{"formula": "[Ru(H2O)6]³⁺ + CHN4⁻ ⇌ [Ru(CH2N4)(OH)(H2O)4]²⁺ + H2O in water", "case": "ligand, in any protonation state: tetrazolate", "xc": "r²SCAN-D4/SMD//B3LYP-D4 with 12 explicit outer waters", "remark": "the same calculation in ωB97M-V/SMD missed its lab check; the method's mean absolute error on like measurements is 1.9 log units", "log10 of the binding constant at 25 °C": 14.1}
{"formula": "coordination of the C6H5O7³⁻ ligand to [Fe(H2O)6]²⁺ that forms [Fe(C6H5O7)(H2O)3]⁻ and liberates 3 H2O under aqueous conditions", "case": "ligand, in any protonation state: citrate", "xc": "ωB97M-V/C-PCM//B3LYP-D4 with no outer waters", "remark": "the same calculation in ωB97M-V/SMD missed its lab check", "log10 of the binding constant at 25 °C": 28.1}
{"formula": "aqueous equilibrium [Al(H2O)6]³⁺ + C2H4O7P2⁴⁻ ⇌ [Al(C2H4O7P2)(H2O)4]⁻ + 2 H2O", "case": "ligand, in any protonation state: 1-hydroxyethane-1,1-diphosphonate", "xc": "r²SCAN-D4/SMD//B3LYP-D4 with 12 explicit outer waters", "remark": "the same calculation in ωB97M-V/SMD missed its lab check; the method's mean absolute error on like measurements is 1.9 log units", "log10 of the binding constant at 25 °C": 21.5}
{"formula": "the aqueous equilibrium [Al(H2O)6]³⁺ + C4H5NO4²⁻ ⇌ [Al(C4H5NO4)(H2O)3]⁺ + 3 H2O", "case": "ligand, in any protonation state: L-aspartate", "xc": "r²SCAN-D4/SMD//B3LYP-D4 with 12 explicit outer waters", "remark": "the same calculation in ωB97M-V/SMD missed its lab check; the method's mean absolute error on like measurements is 1.9 log units", "log10 of the binding constant at 25 °C": 12.4}
{"formula": "C2H4NO2⁻ binding to [Ga(H2O)6]³⁺ in water to give [Ga(C2H4NO2)(H2O)4]²⁺ with release of 2 H2O", "case": "ligand, in any protonation state: acetohydroxamate", "xc": "r²SCAN-D4/SMD//B3LYP-D4 with 12 explicit outer waters", "remark": "the same calculation in ωB97M-V/SMD missed its lab check; the method's mean absolute error on like measurements is 1.9 log units", "log10 of the binding constant at 25 °C": 11.9}
{"formula": "[Fe(H2O)6]³⁺ + C2H3O2⁻ ⇌ [Fe(C2H3O2)(H2O)5]²⁺ + H2O in water", "case": "ligand, in any protonation state: acetate", "xc": "ωB97M-V/C-PCM//B3LYP-D4 with no outer waters", "remark": "the same calculation in ωB97M-V/SMD missed its lab check", "log10 of the binding constant at 25 °C": 24.6}
{"formula": "formation of [Au(C3H4N2)(H2O)]⁺ from [Au(H2O)2]⁺ and C3H4N2 in aqueous solution with release of H2O", "case": "ligand, in any protonation state: imidazole", "xc": "LC-ωPBE-D3(BJ)/SMD//B3LYP-D4 with no outer waters", "remark": "the same calculation in ωB97M-V/SMD missed its lab check; the method's mean absolute error on like measurements is 8.8 log units", "log10 of the binding constant at 25 °C": 14.7}
{"formula": "replacement of H2O in [AuCl3(H2O)] by Cl⁻ to form [AuCl4]⁻ in aqueous solution", "xc": "ωB97M-V/SMD//B3LYP-D4 with 12 explicit outer waters", "remark": "this method missed its lab check; the method's mean absolute error on like measurements is 1.8 log units", "log10 of the binding constant at 25 °C": 5.6, "standard Gibbs energy of reaction at 25 °C [kJ/mol]": -32.1}
{"formula": "the aqueous equilibrium [Fe(C2H3O2)(H2O)5]²⁺ + C2H3O2⁻ ⇌ [Fe(C2H3O2)2(H2O)4]⁺ + H2O", "case": "ligand, in any protonation state: acetate", "xc": "ωB97M-V/C-PCM//B3LYP-D4 with no outer waters", "remark": "the same calculation in ωB97M-V/SMD missed its lab check", "log10 of the binding constant at 25 °C": 19.2}
{"formula": "reaction of [Ni(H2O)6]²⁺ with CH3S⁻ in water to give [Ni(CH3S)(H2O)5]⁺ and H2O", "case": "ligand, in any protonation state: methanethiolate", "xc": "ωB97M-V/SMD//B3LYP-D4 with 12 explicit outer waters", "remark": "this method missed its lab check; the method's mean absolute error on like measurements is 1.8 log units; a structure keeps a stray imaginary mode", "log10 of the binding constant at 25 °C": 6.3, "standard Gibbs energy of reaction at 25 °C [kJ/mol]": -36.0}
{"formula": "the aqueous equilibrium [Cr(H2O)6]³⁺ + C6H4N3⁻ ⇌ [Cr(C6H5N3)(OH)(H2O)4]²⁺ + H2O", "case": "ligand, in any protonation state: benzotriazole", "xc": "ωB97M-V/SMD//B3LYP-D4 with no outer waters", "remark": "this method missed its lab check; the method's mean absolute error on like measurements is 8.1 log units", "log10 of the binding constant at 25 °C": 17.3, "standard Gibbs energy of reaction at 25 °C [kJ/mol]": -98.7}
{"formula": "aqueous complex formation ([Sn(H2O)5]^2+ + C6H4O2^2- = [Sn(C6H4O2)(H2O)2] + 3 H2O)", "case": "ligand, in any protonation state: catecholate", "xc": "PBE0-D3(BJ)/SMD//B3LYP-D4 with no outer waters", "remark": "the same calculation in ωB97M-V/SMD missed its lab check; the method's mean absolute error on like measurements is 8.8 log units", "log10 of the binding constant at 25 °C": 39.3}
{"formula": "NH3 binding to [Ga(H2O)6]³⁺ in water (giving [Ga(NH3)(H2O)5]³⁺ + H2O)", "xc": "PBE0-D3(BJ)/SMD//B3LYP-D4 with no outer waters", "remark": "the same calculation in ωB97M-V/SMD missed its lab check; the method's mean absolute error on like measurements is 8.8 log units", "log10 of the binding constant at 25 °C": 8.5}
{"formula": "aqueous-phase ligand substitution [Zn(H2O)6]²⁺ + C3H6NO2⁻ → [Zn(C3H6NO2)(H2O)4]⁺ + 2 H2O", "case": "ligand, in any protonation state: L-alaninate", "xc": "r²SCAN-D4/SMD//B3LYP-D4 with 12 explicit outer waters", "remark": "the same calculation in ωB97M-V/SMD missed its lab check; the method's mean absolute error on like measurements is 1.9 log units", "log10 of the binding constant at 25 °C": 7.1}
{"formula": "formation of [Cu(CH4N2S)(H2O)3]⁺ from [Cu(H2O)4]⁺ and CH4N2S in aqueous solution with release of H2O", "case": "ligand, in any protonation state: thiourea", "xc": "ωB97M-V/SMD//B3LYP-D4 with 12 explicit outer waters plus a DLPNO-CCSD(T) correction found without them", "remark": "the same calculation in ωB97M-V/SMD missed its lab check; the method's mean absolute error on like measurements is 2.3 log units; a structure keeps a stray imaginary mode", "log10 of the binding constant at 25 °C": 8.0}
{"formula": "the aqueous equilibrium [Co(C2H3O2)(H2O)5]⁺ + C2H3O2⁻ ⇌ [Co(C2H3O2)2(H2O)4] + H2O", "case": "ligand, in any protonation state: acetate", "xc": "r²SCAN-D4/SMD//B3LYP-D4 with no outer waters", "remark": "the same calculation in ωB97M-V/SMD missed its lab check; the method's mean absolute error on like measurements is 8.8 log units", "log10 of the binding constant at 25 °C": 5.9}
{"formula": "replacement of H2O in [TiF3(H2O)3] by F⁻ to form [TiF4(H2O)2]⁻ in aqueous solution", "xc": "PBE0-D3(BJ)/SMD//B3LYP-D4 with no outer waters", "remark": "the same calculation in ωB97M-V/SMD missed its lab check; the method's mean absolute error on like measurements is 8.8 log units", "log10 of the binding constant at 25 °C": 14.0}
{"formula": "C3H6NO3⁻ binding to [Fe(H2O)6]³⁺ in water to give [Fe(C3H6NO3)(H2O)4]²⁺ with release of 2 H2O", "case": "ligand, in any protonation state: L-serinate", "xc": "r²SCAN-D4/SMD//B3LYP-D4 with no outer waters", "remark": "the same calculation in ωB97M-V/SMD missed its lab check; the method's mean absolute error on like measurements is 8.8 log units", "log10 of the binding constant at 25 °C": 28.5}
{"formula": "reaction [Al(C3H2O4)(H2O)4]⁺ + C3H2O4²⁻ ⇌ [Al(C3H2O4)2(H2O)2]⁻ + 2 H2O in aqueous solution", "case": "ligand, in any protonation state: malonate", "xc": "r²SCAN-D4/SMD//B3LYP-D4 with no outer waters", "remark": "the same calculation in ωB97M-V/SMD missed its lab check; the method's mean absolute error on like measurements is 8.8 log units", "log10 of the binding constant at 25 °C": 19.6}
{"formula": "reaction [Ce(C2O4)(H2O)6]⁺ + C2O4²⁻ ⇌ [Ce(C2O4)2(H2O)4]⁻ + 2 H2O in aqueous solution", "case": "ligand, in any protonation state: oxalate", "xc": "PBE0-D3(BJ)/SMD//B3LYP-D4 with 12 explicit outer waters", "remark": "the same calculation in ωB97M-V/SMD missed its lab check; the method's mean absolute error on like measurements is 2.2 log units", "log10 of the binding constant at 25 °C": 3.2}
{"formula": "substitution of H2O in [GaF(H2O)5]²⁺ by F⁻ to give [GaF2(H2O)4]⁺ in water", "xc": "PBE0-D3(BJ)/SMD//B3LYP-D4 with 12 explicit outer waters", "remark": "the same calculation in ωB97M-V/SMD missed its lab check; the method's mean absolute error on like measurements is 2.2 log units", "log10 of the binding constant at 25 °C": 1.8}
{"formula": "aqueous equilibrium [AgI2]⁻ + I⁻ ⇌ [AgI3]²⁻", "xc": "ωB97M-V/C-PCM//B3LYP-D4 with no outer waters", "remark": "the same calculation in ωB97M-V/SMD missed its lab check", "log10 of the binding constant at 25 °C": 1.2}
{"formula": "aqueous-phase ligand substitution [Ru(H2O)6]²⁺ + C5H7O2⁻ → [Ru(C5H7O2)(H2O)4]⁺ + 2 H2O", "case": "ligand, in any protonation state: acetylacetonate", "xc": "ωB97M-V/C-PCM//B3LYP-D4 with no outer waters", "remark": "the same calculation in ωB97M-V/SMD missed its lab check; a structure keeps a stray imaginary mode", "log10 of the binding constant at 25 °C": 22.7}
{"formula": "aqueous complexation reaction [Ru(H2O)6]³⁺ + F⁻ = [RuF(H2O)5]²⁺ + H2O", "xc": "ωB97M-V/SMD//B3LYP-D4 with no outer waters", "remark": "this method missed its lab check; the method's mean absolute error on like measurements is 8.1 log units", "log10 of the binding constant at 25 °C": 21.7, "standard Gibbs energy of reaction at 25 °C [kJ/mol]": -123.7}